DFT results

[PET-MAD-S 1.6 (machine-learned potential)] Ir7Rh (space group Fm-3m), neutral vacant Ir site (next to 12 Ir), in the rhodium-rich limit, using a cell of 32 atoms: formation enthalpy = 2.08 eV